Crystal & Space group & System & Functional & Remark & Substitution energy [eV] \\
\hline
Cu2HfS2Se & P-1 & P dopant on a Se site (P_Se), 1 out of 4 & GGA-PBEsol & - & 0.84 \\
wolframite-type MgWO4 & - & Bi dopant on a W site (Bi_W), 1 out of 8 & LDA & doubtful: it includes the strain energy of another functional's geometry & 7.94 \\
Sc2AgGa & Fm-3m & Pb dopant on a Ga site (Pb_Ga), 1 out of 8 & rMS-RPBEl & doubtful: it includes the strain energy of another functional's geometry & 0.42 \\
Nb2AlC MAX phase & - & Pt dopant on an Al site (Pt_Al), 1 out of 8 & BEEF-vdW & doubtful: it includes the strain energy of another functional's geometry & 0.18 \\